an adlayer of Cp on Al-terminated D023-ZrAl3(110), 2.45 nm² cell by optB88-vdW//rev-vdW-DF2 (remark: not checked against measurements) → E_f per adsorbate at 3.7 nm⁻² (average, referenced to CH4(g) and H2(g)) 5.11 eV, E_f per adsorbate at 4.1 nm⁻² (average, referenced to CH4(g) and H2(g)) 5.20 eV, E_f per adsorbate at 4.5 nm⁻² (average, referenced to CH4(g) and H2(g)) 5.36 eV, E_f per adsorbate at 4.9 nm⁻² (average, referenced to CH4(g) and H2(g)) 5.56 eV
a parallel bilayer of WGe2N4 midway between AbBcBbA BcCaCcB and AbBcBbA CaAbAaC stacking, sites lettered from the bottom, anions in capitals by HSE06-D3(BJ) on r²SCAN+rVV10 geometries (remark: not checked against measurements; sensitive to the layer spacing, which this method didn't relax) → E_rel vs. AbBcBbA BcCaCcB stacking 21.56 meV per unit cell
amorphous In-Ga-O with In:Ga = 2:1, O atom (bonded to 3 In and 1 Ga at 2.08 to 2.22 Å), defect-free, quenched sample 6 by HSE06 on r²SCAN geometries (remark: such values missed their lab check; a learned potential made the glass) → ¹⁷O quadrupolar coupling constant C_Q 1.39 MHz
(101)-oriented α-cristobalite SiO2 with a single-silanol surface concentration of 4.9 × 10¹⁴ cm⁻², C atom (in C7H17HfN2O2; bonded to 3 H and N; one of 2 alike) of the adsorbed product of the step O-Hf(NEtMe)3* + HCOOH → O-Hf(NEtMe)2(O2CH)* + HNEtMe (earlier: Hf(NEtMe)4 binds at O-H and loses NEtMe as HNEtMe), coverage 0.61 per nm² by r²SCAN ΔSCF on r²SCAN+rVV10 geometries (remark: not checked against measurements; the product may have lower forms) → C 1s binding-energy shift relative to gas-phase Hf(NEtMe)4 (C bonded to 3 H and N), averaged over 4 atoms of this kind 0.01 eV, ΔBE_initial(C 1s) vs. C bonded to 3 H and N in gas-phase Hf(NEtMe)4, 4-atom mean 0.55 eV, ΔE_FS for C 1s relative to C bonded to 3 H and N in gaseous Hf(NEtMe)4, mean of 4 such atoms -0.54 eV
alpha-quartz germanium oxide (No. 152), Si–Al defect pair (Si_{Ge}–Al_{Ge}), charge +1, spin 1, about C1 symmetry, nucleus: Si with 4 O at 1.60 to 1.70 Å, part of the defect, 4.53 Å from the atom with the most spin by DD-PBE0 on HSE06 geometries → spin-up minus spin-down electron count in the atom's Voronoi cell -0.014 electrons
overall reaction W(CO)6(g) + 6 HCOOH(g) → W(s) + 6 CO2(g) + 6 CO(g) + 6 H2(g) by r²SCAN+rVV10//rev-vdW-DF2 (remark: this method missed its lab check, putting depositions too far uphill) → reaction energy (electronic) 5.51 eV, reaction Gibbs energy at 200 °C with all gaseous species at partial pressures of 1 bar -2.53 eV, reaction Gibbs energy at 300 °C with all gaseous species at partial pressures of 1 bar -3.90 eV, reaction Gibbs energy at 400 °C with all gaseous species at partial pressures of 1 bar -5.28 eV
near-interface Ge dangling bond with three Ge back-bonds at GeO2/Ge(110), 0.9 Å into the Ge from interface 1, total charge 0, reaction: Ge• + H2 → Ge-H + H by r²SCAN+rVV10 + transition-state theory with a kT/h prefactor (remark: one path at one site in one model; the released atom ends up bonded, not free; may include a change elsewhere in the stack; not checked against measurements) → log10 of the ZPE-corrected forward rate constant in s⁻¹ at 125 °C 4.3, log10 of the ZPE-corrected forward rate constant in s⁻¹ at 400 °C 8.0, log10(k_rev/s⁻¹) with zero-point energy correction at 125 °C 6.4, log10(k_rev/s⁻¹) with zero-point energy correction at 400 °C 9.3
hexagonal boron nitride, O–O defect pair (O_{N}–O_{N}), at the measured lattice, charge -1, spin 1/2, about C1 symmetry, nucleus: O with 2 B at 1.40 to 1.41 Å, part of the defect, 1.41 Å from the atom with the most spin by r²SCAN on HSE06 geometries (remark: in a test radical the isotropic part was over 25% off the all-electron value) → ¹⁷O hyperfine coupling (A_xx + A_yy + A_zz)/3 -19.7 MHz, axial component of the ¹⁷O hyperfine tensor, (A∥ − A_iso)/2 -14.2 MHz
the aqueous cleavage of the Si-Ge bond of SiH(GeH3)(OH)-GeH3 (a cluster model of SiGe) by water (helped by H3PO4), 3 further explicit waters, etchant at 1 mol/L, direct path with no adduct by r²SCAN-D4/SMD//B3LYP-D4 (remark: this method missed its lab check; ωB97M-V's barriers for Ge and SiGe are far above those from measured etch rates) → activation free energy at 25 °C (largest rise from the reactants or any earlier minimum) 90.7 kJ/mol, log10 of the Eyring rate constant per bond (s⁻¹) at 25 °C and 1 M etchant -3.1
bare m-ZrO2(-111), reaction ZnEt* → Zn* + Et* (further dissociation; following ZnEt2 → ZnEt* + Et*; the grafted Zn is bonded to one O of the surface), 1.33 nm² cell by r²SCAN+rVV10 (remark: the saddle may be that of another motion) → ΔE_ZPE of activation -0.04 eV
IrCl(CO)3_ads → IrCl(CO)2_ads + CO_ads on the Al/Ir-terminated (110) face of IrAl (areal density of preadsorbed Ir = 15.6 nm⁻²), 1.02 nm² cell by rev-vdW-DF2 (remark: this method missed its lab check on clean surfaces' barriers; the barrier may be far too high, as the path may not begin at the reactant's lowest pose) → E_TS relative to the gas-phase reactant -3.46 eV
gaseous Sn(dmamp)2, name: bis(1-dimethylamino-2-methyl-2-propoxo)tin by binary-encounter-Bethe (BEB) theory on G0W0 levels//ωB97X-D3(BJ) (remark: not checked against measurements) → 8 eV total electron ionisation (EI) cross-section 0.174 Å², 10 eV total electron ionisation (EI) cross-section 1.17 Å², 12 eV total electron ionisation (EI) cross-section 2.99 Å², 15 eV total electron ionisation (EI) cross-section 7.85 Å², 20 eV total electron ionisation (EI) cross-section 18.6 Å², 30 eV total electron ionisation (EI) cross-section 34.0 Å²